Calculated properties

- the reaction NbBr5* → NbBr4* + Br* on Si-terminated NbSi2(10-12) precovered with 16.9 Nb per nm², 1.53 nm² cell: r²SCAN+rVV10//rev-vdW-DF2 (remark: the same calculation in rev-vdW-DF2 missed its lab check on clean surfaces' barriers; the surface itself rearranges; counts from the reactant's rearranged layer; the layer is metastable; only an estimate, as no saddle converged; the top lies below the separated reactants or products) ETS relative to the gas-phase reactant -7.41 eV
- the reaction Cu(P(CH3)3)(acac)* → Cu(acac)* + P(CH3)3* on Al-terminated θ-CuAl2(001) precovered with 1.6 acac per nm², 1.83 nm² cell, acac: acetylacetonate: RPBE//rev-vdW-DF2 (remark: the saddle has no imaginary mode on a rigid slab; the surface itself rearranges; any barrier to entering the layer is left out) ETS relative to the gas-phase reactant -0.02 eV
- SiHCl3(ads) → SiCl3(ads) + H(ads) on Si-terminated NiSi2(111), CO-precovered at 7.8 nm⁻², in-plane cell area 1.15 nm²: RPBE//rev-vdW-DF2 (remark: the layer has a lower arrangement that the search missed; counts from the reactant's rearranged layer; the top may be too high, as its layer is in a higher form than the reactant's; the layer is metastable; only an estimate, as no saddle converged) ETS relative to the gas-phase reactant 1.24 eV
- HCOOH(a) → COOH(a) + H(a) on the Mo(110) surface with a preadsorbed iodine density of 5.3 atoms/nm², in-plane cell area 1.12 nm²: optB88-vdW//rev-vdW-DF2 (remark: the same calculation in rev-vdW-DF2 missed its lab check on clean surfaces' barriers; the barrier may be too high, as the path starts above the reactants' lowest state; the layer rearranges into a higher form than its reference, and a lower one may exist; any barrier to entering the layer is left out) ETS relative to the gas-phase reactant -0.41 eV
- reaction HCOOH* → HCO* + OH* on Ru(0001) precovered with 1.9 (MeCp) per nm², in-plane cell area 1.59 nm²: r²SCAN+rVV10//rev-vdW-DF2 (remark: the same calculation in rev-vdW-DF2 missed its lab check on clean surfaces' barriers; any barrier to entering the layer is left out) ETS relative to the gas-phase reactant -0.69 eV
- conversion of surface-bound N2O to surface-bound NO and one N adatom on Ir(111) with acac preadsorbed at an areal density of 3.1 nm⁻², 1.61 nm² cell, acac: acetylacetonate: optB88-vdW//rev-vdW-DF2 (remark: the same calculation in rev-vdW-DF2 missed its lab check on clean surfaces' barriers; the layer has a lower arrangement that the search missed; the barrier may be far too high, as the path may not begin at the reactant's lowest pose; the search may have missed a lower arrangement of the layer) ETS relative to the gas-phase reactant 0.09 eV
- the reaction AlCpI2* → AlI2* + (Cp)* on Al/Rh-terminated RhAl(110): optB88-vdW//rev-vdW-DF2 (remark: the same calculation in rev-vdW-DF2 missed its lab check; the barrier may be far too high, as the path may not begin at the reactant's lowest pose; only an estimate, as no saddle converged) ETS relative to the gas-phase reactant -2.64 eV
- reaction Ni(iPr-amd)2* → Ni(iPr-amd)* + iPr-amd* on Ni/Si-terminated NiSi(111) precovered with 2.6 Si per nm², 1.54 nm² cell, iPr-amd: N,N'-diisopropylacetamidinate: rev-vdW-DF2 (remark: this method missed its lab check on clean surfaces' barriers; the path may rise further; only an estimate, as no saddle converged) ETS relative to the gas-phase reactant -1.78 eV
- reaction Ru(acac)2(CO)2* → Ru(CH3C(O)CC(CH3)O)(acac)(CO)2* + H* on Al-terminated RuAl(100) precovered with 2.5 CH3 per nm², 1.61 nm² cell, acac: acetylacetonate: r²SCAN+rVV10//rev-vdW-DF2 (remark: the same calculation in rev-vdW-DF2 missed its lab check on clean surfaces' barriers; the barrier may be far too high, as the path may not begin at the reactant's lowest pose; any barrier to entering the layer is left out) ETS relative to the gas-phase reactant -2.89 eV
- splitting of SiF2(CH3)2* into co-products SiF2CH3* and CH3* on the (111) face of platinum: RPBE//rev-vdW-DF2 ETS relative to the gas-phase reactant 1.90 eV
- AlH(CH3)2* → AlH(CH3)* + CH3* on Al/Ni-terminated NiAl(110) with 22.4 Ni/nm² preadsorbed, in-plane cell area 0.94 nm²: optB88-vdW//rev-vdW-DF2 (remark: the same calculation in rev-vdW-DF2 missed its lab check on clean surfaces' barriers; the surface itself rearranges) ETS relative to the gas-phase reactant -2.43 eV, ΔETS relative to the clean surface (gas-phase reference for both) -1.14 eV
- H transfer to the surface (SiH3CH3* → SiH2CH3* + H*) on the Si-terminated TaSi2(10-12) slab with a preadsorbed Cl layer of 9.2 atoms nm⁻², in-plane cell area 1.53 nm²: RPBE//rev-vdW-DF2 (remark: the layer has a lower arrangement that the search missed; the surface itself rearranges; the layer rearranges into a higher form than its reference, and a lower one may exist; may include a further rebuilding of the surface; the layer is metastable) ETS relative to the gas-phase reactant 1.98 eV, ΔETS relative to the clean surface (gas-phase reference for both) 1.97 eV
- scission of SiCl3OH* into SiCl3* and OH* on Si-terminated WSi2 (112) in its tetragonal form, precovered with 12.9 O atoms per nm², in-plane cell area 1.24 nm²: r²SCAN+rVV10//rev-vdW-DF2 (remark: the same calculation in rev-vdW-DF2 missed its lab check on clean surfaces' barriers; the surface itself rearranges; may include a further rebuilding of the surface; only an estimate, as no saddle converged) ETS relative to the gas-phase reactant 0.74 eV
- elementary step (CH3)2NNH2* → N(CH3)2* + NH2* over Rh(111) in the presence of 3.0 preadsorbed CH2CHCH2 species per nm², in-plane cell area 1.01 nm²: optB88-vdW//rev-vdW-DF2 (remark: the same calculation in rev-vdW-DF2 missed its lab check on clean surfaces' barriers; any barrier to entering the layer is left out) ETS relative to the gas-phase reactant -0.57 eV
- reaction Ti(N(CH3)2)2Cl2* → Ti(N(CH3)2)2Cl* + Cl* on Si-terminated C54-TiSi2(111) precovered with 7.3 CH3 per nm², in-plane cell area 1.36 nm²: rev-vdW-DF2 (remark: this method missed its lab check on clean surfaces' barriers; the layer has a lower arrangement that the search missed; the surface itself rearranges; counts from the reactant's rearranged layer; the top may be too high, as its layer is in a higher form than the reactant's; may include a further rebuilding of the surface) ETS relative to the gas-phase reactant 1.14 eV
- the reaction Ti(CH3)Cl3* → Ti(CH2)Cl3* + H* on Al-terminated γ-TiAl(110) precovered with 8.8 Cl per nm², 1.37 nm² cell: RPBE//rev-vdW-DF2 (remark: the layer has a lower arrangement that the search missed; the surface itself rearranges; counts from the reactant's rearranged layer; the search may have missed a lower arrangement of the layer; may include a further rebuilding of the surface; the layer is metastable) ETS relative to the gas-phase reactant 2.43 eV